compound & symmetry & system & theory & remark & result & expt. \\
\hline
Nb$_3$Sn & Pm$\bar{3}$m & at 3 GPa & rSCAN & - & calculated E$_{gap}$ 0.00 eV & Nb3Sn (phase not stated) at ambient pressure: band gap = 0 eV (a metal, no gap) \\
Al$_2$TaPO$_8$ & P2 & - & r²SCAN+rVV10 & doubtful: it includes the strain energy of another functional's geometry & ΔH$_f$ -2.93 eV/atom & - \\
ordered MoS$_{0.5}$Se$_{1.5}$ & P3m1 & +1.5% biaxial strain in the (0001) plane, other dimensions held & DFT (LDA) & - & calculated smallest direct gap 1.100 eV & - \\
ordered CdSn$_{0.5}$Ge$_{0.5}$O$_3$ & R3 & - & LAK & doubtful: it includes the strain energy of another functional's geometry & ΔH$_f$ -1.69 eV/atom & - \\
ordered AgAl$_{0.5}$Ga$_{0.5}$Se$_2$ & Ama2 & - & DFT (r2SCAN) & doubtful: it includes the strain energy of another functional's geometry & ΔH$_f$ -0.55 eV/atom & - \\
HfWTi2C4 & C2/m & - & DFT (r2SCAN) & - & cell volume per atom 10.7 Å3/atom & - \\
NiCdGa$_4$Bi$_4$ & C222 & at 4.5 GPa & DFT-PBE & - & cell volume per atom 23.9 Å3/atom & - \\
YScN$_2$ & Cm & - & DFT-PBE & doubtful: it includes the strain energy of another functional's geometry & ΔE relative to the C2/m configuration -4.114 meV/atom & - \\
ordered Zr$_{0.5}$Ti$_{0.5}$S$_2$ & P$\bar{3}$m1 & +5.4% shear strain between [0001] and [1-100] & optB88-vdW & - & strain energy E$_s$ 2.344 meV/atom; shear stress τ 0.617 GPa & - \\
LiGaS2 & R-3m & - & DFT-PBEsol & without LO-TO splitting & highest phonon wavenumber at q = 0 (without LO–TO splitting) 347 cm^-1 & - \\
CdInAlO$_4$ & R3m & - & MACE-MPA-0 (machine-learned potential) & - & C$_{44}$ 30.21 GPa; Poisson's ratio from the Hill-averaged bulk and shear moduli 0.366; aggregate compressional wave velocity V$_P$ 5.796 km/s; speed of sound (shear waves, polycrystal) 2.661 km/s; Debye temperature from elastic constants 382.8 K & - \\
ordered Cs$_{0.5}$Rb$_{0.5}$Au & Fm$\bar{3}$m & - & rev-vdW-DF2 & - & Poisson's ratio from the Hill-averaged bulk and shear moduli 0.263; aggregate compressional wave velocity V$_P$ 1.919 km/s; speed of sound (shear waves, polycrystal) 1.089 km/s; Debye temperature from elastic constants 109.1 K & - \\
ordered Cd$_{0.5}$Hg$_{0.5}$S$_{0.75}$Te$_{0.25}$ & P3m1 & - & PBE+D3 & doubtful & shear modulus (VRH average) 10.28 GPa; E$_{VRH}$ 28.84 GPa; C$_{11}$ 63.71 GPa; C$_{12}$ 49.65 GPa; C$_{13}$ 35.32 GPa; C$_{33}$ 80.04 GPa & - \\
ordered BaZr$_{0.5}$Ti$_{0.5}$O$_3$ & Fm$\bar{3}$m & - & SCAN & - & harmonic mean of the directional hole effective masses 1.215 m0 & - \\
ordered Sn$_{0.25}$Ge$_{0.75}$Se$_{0.75}$Te$_{0.25}$ & Pm & +1.8% shear strain between [100] and [010] & DFT (LDA) & doubtful: the gap is so narrow that the bands may be inverted & harmonic mean of the directional hole effective masses 0.251 m0 & - \\
TiWAl$_2$ & Pmmm & +2.25% shear strain between [001] and [010] & DFT (r2SCAN) & - & average nearest-neighbor distance ⟨d$_{NN}$⟩ 2.707 Å; shortest center-to-vertex distance in the Ti coordination polyhedron 2.731 Å; longest Ti bond length in the first coordination shell 2.869 Å & - \\